BaCuScS3 (Cmcm), gap: HSE06, wavelength: 589, thickness: 500
functional: r2SCAN with independent particles and HSE06's gap, where absorption reaches 1 per μm
remark: by direct transitions alone, 0.69 eV above the indirect gap
photon energy at which absorption reaches 1 per μm: 2.49 eV